Simulation summary

| crystal | space group | system | method | remark | result |
|---|---|---|---|---|---|
| LaFeGe3 (100) | No. 107 | thickness t = 6.5 Å | PBEsol | - | work function Φ 4.01 eV |
| Sc2Ni2Si (100) | No. 71 | thickness t = 5.8 Å | PBEsol | - | specific surface energy 1.94 J/m^2 |
| Fe2Co2Pd3Ni | No. 10 | Pb substituting for Pd (PbPd) (next to 4 Co, 4 Fe and 4 Pd), 1 of 12 replaced | r2SCAN | - | electronic density of states near the Fermi level (within about 0.4 eV) 0.659 states/eV per atom; electron spin polarization in an energy window around EF -60.87 %; total spin magnetic moment of the cell 47.34 μB; highest spin moment of any atom 3.250 μB |
| HfPd3Al2 | No. 164 | - | SevenNet-0 (machine-learned potential) | - | volume 16.0 Å³/atom |
| LiTlHgTe2 | No. 12 | - | rev-vdW-DF2 | - | directionally averaged hole effective mass (harmonic mean) 0.458 mₑ |
| TlHfSe2Cl | P21/m | (001) surface, 8.5 Å film | HSE06 | - | ⟨dNN⟩ 2.629 Å; film thickness measured between the outermost atomic centers 7.307 Å; separation of the closest pair of atoms 2.350 Å |
| Zr4TaC4 (100) | No. 87 | thickness t = 10.9 Å | SevenNet-0 (machine-learned potential) | - | specific surface energy 1.89 J/m^2 |
| Ca2Ru2O7 | No. 74 | - | r2SCAN+D3(BJ)-ATM | - | electronic density of states near the Fermi level (within about 0.4 eV) 0.220 states/eV per atom; electron spin polarization in an energy window around EF 50.77 %; highest spin moment of any atom 1.752 μB |
| Zr2TaS6 | - | neutral Zr vacancy (VZr) in a sheet, 27 atoms/cell | mBEEF | doubtful | work function Φ 7.00 eV |
| Pd4Au | Immm | neutral Pd vacancy (next to 1 Au and 11 Pd), 35-atom cell, Pd-rich | PBEsol | - | E_f 1.45 eV |
| Ga2GeBi | No. 122 | - | r2SCAN | - | volume 27.1 Å³/atom |
| La4Ga3Sn | Pmm2 | Cd substituting for Ga (site 1 of 3), 1 in 12 | PET-OMAD-S (machine-learned potential) | - | energy of substitution 0.74 eV |